Calculated properties

| Compound | Space group | Case | Method | Remark | Result |
|---|---|---|---|---|---|
| pristine (0001) facet of α-phase Al2O3 | - | surface Al atom (bonded to 3 O, and to F of the adsorbate; 0.2 Å above the adsorbate-free surface's top heavy atom) beside intact adsorbed CH3F, coverage 0.73 per nm² | r²SCAN+rVV10 | - | shortest Al-O bond distance 1.70 Å; largest bond length d(Al–O) 1.71 Å; surface–adsorbate Al–F bond length 1.89 Å |
| amorphous HfO2/amorphous InGa3Zn2O8 heterostructure | - | interstitial H (charge +1; 0.9 Å into the amorphous InGa3Zn2O8 from the interface; nearest its centre are H at 0.0 Å, O at 1.0 Å and O at 1.6 Å) in a stack | PBEsol on HSE06 geometries | atoms' shifts narrowly missed their lab check; one small model of the interface | defect-induced initial-state Zn 2p CLS of a single atom at 2.7 Å from the centre of the defect 0.13 eV; defect-induced initial-state Ga 2p CLS of a single atom at 2.7 Å from the centre of the defect 0.17 eV; defect-induced initial-state Hf 4f CLS of a single atom at 2.7 Å from the centre of the defect 0.21 eV; defect-induced initial-state O 1s CLS of a single atom at 2.8 Å from the centre of the defect 0.31 eV; defect-induced initial-state O 1s CLS of a single atom at 2.9 Å from the centre of the defect 0.16 eV; defect-induced initial-state Ga 2p CLS of a single atom at 3.3 Å from the centre of the defect 0.19 eV |
| Ni3Si | Pm-3m | Sn impurity, rich limits set by the pure elements or spontaneous vacancies, ignoring other compounds | RPBE on r²SCAN geometries | not checked against measurements; a lower, disordered structure isn't counted; this route is in doubt | activation energy for interstitial diffusion at equilibrium under Ni-rich conditions, referenced to the most stable site 6.41 eV; activation energy for interstitial diffusion at equilibrium under Si-rich conditions, referenced to the most stable site 4.93 eV |
| CuAl2 | I4/mcm | random substitution of aluminum by zirconium, 2.9 per 100 lattice sites, or 4% of the Al sites | DFT (PBEsol) | many defects may have changed form on relaxing | typical Zr–Zr NN distance 5.34 Å; typical dNN(Zr→Cu) 2.86 Å; typical dNN(Zr→Al) 2.79 Å; typical Cu–Cu NN distance 2.43 Å; typical dNN(Cu→Al) 2.49 Å; typical Al–Al NN distance 2.71 Å |
| H/Si(111) at a coverage of one H on each first-layer Si | - | reaction Si-H* + SiH(NMe2)3 → Si-SiH(NMe2)2* + HNMe2 (ligand exchange on a hydrogen-ended surface), 1.15 nm² cell | r²SCAN+rVV10 | its k-points omit Γ, so the gap may be too wide | energy of the slab's highest occupied state with respect to vacuum prior to reaction -5.05 eV; lowest unoccupied eigenvalue of the slab prior to the step (E_vac = 0) -3.62 eV; E_HOMO − E_vac of the slab after the reaction step with any gaseous product removed -4.52 eV; lowest unoccupied energy level of the product slab with respect to vacuum, without any gaseous by-product -3.09 eV |
| gaseous SnOF | - | name: fluorooxotin | G0W0@ωB97X-D3(BJ)//ωB97X-D3(BJ) | not checked against measurements | binding energy of occupied level 1 counted down from the HOMO, degenerate levels counted once 10.7 eV; binding energy of occupied level 2 counted down from the HOMO, degenerate levels counted once 11.0 eV; binding energy of occupied level 3 counted down from the HOMO, degenerate levels counted once 11.5 eV; binding energy of occupied level 4 counted down from the HOMO, degenerate levels counted once 12.4 eV; binding energy of occupied level 5 counted down from the HOMO, degenerate levels counted once 13.4 eV; binding energy of occupied level 6 counted down from the HOMO, degenerate levels counted once 13.4 eV |
| amorphous SiO2 surface with 4.1 OH groups per nm² | - | band of the bend of OH bonded to Si (mixed with the Si-O stretch of OH bonded to Si; motion of the slab's own bonds; one mode per cell) at the reacting site after the step O-H* + SiH2I2 → O-SiH2I* + HI, 1.5 nm² cell | DFT (PBEsol) | not checked against measurements; one small patch, and a learned potential made the glass; the product may have lower forms; rough, from few k-points | sum of the two in-plane components of the infrared intensity per cell 47 km/mol |
| TaI5 adsorbed on Al-terminated Al3Ta(110) precovered with 3.6 CH3CH(CH2)CH3 per nm² | - | 1.4 nm² cell | optB88-vdW//rev-vdW-DF2 | the same calculation in rev-vdW-DF2 missed its lab check on clean surfaces; the layer rearranges into a higher form than its reference, and a lower one may exist; an adsorbed state may be short-lived; it binds differently on the clean surface | E_ads − E_ads(clean surface), positive if weaker 1.79 eV |